First-principles data

Calculations on an O atom (bonded to 2 In and 2 Zn; 3.16 Å from the defect) at an O vacancy holding one H (charge +1; as H on metal; the missing O was bonded to 1 In, 1 Ga and 1 Zn; nearest metals Ga at 2.0 Å, In at 2.1 Å, Zn at 2.7 Å, In at 3.1 Å and Ga at 3.4 Å) in a-InGaZnO₄ (cooling rate 270 K/ps) with DFT-r2SCAN (remark: such values missed their lab check; a learned potential made the glass; the sign means little, as η is near 1) yield a C_Q(¹⁷O) of 2.18 MHz and a η (EFG) of 0.94.